[DFT-r2SCAN] Sn2FeZr4Hf2 [Amm2, No. 38]: average distance from Hf to its 2 nearest neighbors = 3.006 angstrom
[DFT-r2SCAN] ordered Hf0.25Ti0.75Zr2N [C2/m, No. 12]: average distance from Hf to its 2 nearest neighbors = 2.159 angstrom, average distance from Ti to its 2 nearest neighbors = 2.054 angstrom